r²SCAN predicts that Y6Se3S2 (C2/m) has a reflectance (450 nm) of 37 %, a reflectance (550 nm) of 54 %, a reflectance (633 nm) of 63 % and a reflectance (650 nm) of 63 %.

r²SCAN gives AlGaNi$_{2}$ (P4/mmm, No. 123) a permittivity at 633 nm (ε1) of 1.3 and a permittivity at 633 nm (ε2) of 7.3.

r²SCAN+U+rVV10 shifted to the HSE06 gap predicts that Mn(CO3)2 (R-3) has a refractive index at long wavelengths of 2.17, an electronic permittivity of 4.70, a refractive index at 589 nm of 2.34, a birefringence at long wavelengths of 0.479, a birefringence at 589 nm of 0.583 and a Abbe number of 7.3.

r²SCAN gives Nb2InC (R3m) (remark: metallic, and in good metals electrons carry most of the heat) an electronic thermal conductivity by Wiedemann Franz at 300 K of 32 W/(m K), a bulk over shear modulus of 1.59, a longitudinal sound speed of 6.16 km/s, a transverse sound speed of 3.60 km/s, a mean sound speed of 3.99 km/s, a Debye temperature of 474 K and a minimum lattice thermal conductivity of 1.2 W/(m K).

HSE predicts that Ag$_{2}$BaBi$_{2}$Sr (P$\bar{3}$m1, No. 164) has a computed band gap with spin-orbit coupling of 0.00 eV.

r²SCAN predicts that MgSnSr (P$\bar{6}$2m, No. 189) has a states at Fermi level with spin-orbit coupling of 0.02 per eV per atom.

r²SCAN gives Au$_{3}$Ga$_{4}$MgY$_{2}$ (P$\bar{4}$m2, No. 115) a states at the Fermi level per eV per atom of its element (Y 4d) of 0.76, a states at the Fermi level per eV per atom of its element (Au 5d) of 0.10, a states at the Fermi level per eV per atom of its element (Ga 4s) of 0.032 and a states at the Fermi level per eV per atom of its element (Ga 4p) of 0.48.

r²SCAN predicts that CaS$_{3}$Zr (Pnma, No. 62) has a mean Bader basin volume (Ca) of 13.0 Å³, a mean Bader basin volume (Zr) of 12.7 Å³ and a mean Bader basin volume (S) of 26.2 Å³.

r²SCAN gives Ca$_{2}$IrNi$_{3}$Sb$_{4}$ (P$\bar{4}$m2, No. 115) a states at Fermi level with spin-orbit coupling of 0.61 per eV per atom.

r²SCAN predicts that CsLiPbF6 (P312) has a field gradient Vzz (Cs) of -9.07 ×10²¹ V/m², a field gradient's asymmetry (Cs) of 0.00, a quadrupole coupling size (Cs) of 0.753 MHz, a highest NQR line (Cs) of 0.161 MHz, a field gradient Vzz (Li) of -0.048 ×10²¹ V/m² and a field gradient's asymmetry (Li) of 0.00.

r²SCAN gives Ca$_{2}$IrSn$_{8}$ (P4/mmm, No. 123) a mean Bader basin volume (Ca) of 14.3 Å³, a mean Bader basin volume (Ir) of 24.2 Å³ and a mean Bader basin volume (Sn) of 28.0 Å³.

r²SCAN predicts that Ti7WN8 (Fm-3m) has an electrons per atom (filled shells, Ti 3d) of 2.5, a band centre from the Fermi level (filled shells, Ti 3d) of -4.14 eV, an electrons per atom (filled shells, W 5d) of 4.2, a band centre from the Fermi level (filled shells, W 5d) of -4.47 eV, an electrons per atom (filled shells, N 2p) of 4.2 and a band centre from the Fermi level (filled shells, N 2p) of -5.84 eV.

r²SCAN+U predicts that FeO$_{4}$V (I$\bar{4}$, No. 82) has a mean Bader charge (Fe) of 1.94 e, a mean Bader charge (V) of 2.34 e and a mean Bader charge (O) of -1.07 e.

r²SCAN+U shifted to the HSE06 gap gives O$_{6}$VY$_{3}$ (Cmc2$_{1}$, No. 36) an onset of direct absorption at 1 per μm of 3.19 eV, a computed onset above band gap of 0.01 eV, an onset of direct absorption at 10 per μm of 5.27 eV, a direct absorption at 589 nm of 0.00 per μm and an efficiency of an ideal solar cell 0.5 μm thick by direct absorption of 1.5 %.

r²SCAN+rVV10 shifted to the HSE06 gap gives Cs$_{4}$HgSb$_{2}$ (R$\bar{3}$m, No. 166) a refractive index at 589 nm (across c) of 2.59 and a refractive index at 589 nm (along c) of 4.16.

r²SCAN+rVV10 shifted to the HSE06 gap gives Ga₂TeSeS (Cc) a refractive index at long wavelengths of 2.72, an electronic permittivity of 7.41, a refractive index at 589 nm of 3.06, a birefringence at long wavelengths of 0.096, a birefringence at 589 nm of 0.174 and an onset of direct absorption at 1 per μm of 2.11 eV.